LAK on r2SCAN geometries run on amorphous InGaZnO4, In atom (neighbours O at 2.12, 2.13, 2.15, 2.19, 2.29 and 2.37 Å; nearest metal Ga at 3.08 Å; 3.29 Å from the defect) at interstitial H (charge 0; as H on metal; nearest metals Zn at 1.7 Å, Zn at 2.0 Å, Ga at 2.7 Å, Zn at 2.9 Å and In at 3.2 Å) (remark: a learned potential made the glass; this form is never the stable one in HSE06) finished: net s spin on the atom (in its PAW sphere) = -0.001 electrons, net p spin on the atom (in its PAW sphere) = -0.001 electrons, net d spin on the atom (in its PAW sphere) = 0.000 electrons